Computed values

the reaction IrO(chd)* → IrO* + chd* on Ir(211) (chd: 1,3-cyclohexadiene) was studied in optB88-vdW//rev-vdW-DF2 (remark: the same calculation in rev-vdW-DF2 missed its lab check; DFT didn't follow the whole path), where its activation barrier from the adsorbed reactant equals 0.10 eV.
Within r2SCAN+rVV10//rev-vdW-DF2, the reaction Sc(N(CH3)2)* → Sc(CH3NCH2)* + H* on Al/Sc-terminated Al3Sc(111) (remark: the same calculation in rev-vdW-DF2 missed its lab check) is found to have an activation barrier from the adsorbed reactant of 1.02 eV.